Simulation summary

EAM (force field) run on Fe5Co4Pt2Ni3 (#99) finished: second-order elastic constant C44 = 120.5 GPa
GGA-PBE run on AlIn2GaO6 (#146), under biaxial strain of -3% in the (0001) plane finished: elastic strain energy = 25.07 meV per atom, average in-plane stress (tensile positive) = -12.25 GPa
rSCAN run on TiRuO4 (P21/c), at 10 GPa finished: density of states within about 0.4 eV of the Fermi energy = 0.398 states/eV per atom, spin polarization P close to the Fermi level = -68.33 %, largest local magnetic moment (spin contribution) = 1.463 μ_B
LDA run on ζ′-Au5Sn finished: density of states within about 0.2 eV of the Fermi energy = 0.263 states/eV per atom